Computed values

Crystal & Space group & Functional & Volume per atom [A^3/atom] \\
\hline
LuOsH5 & No. 63 & DFT-r2SCAN & 8.3 \\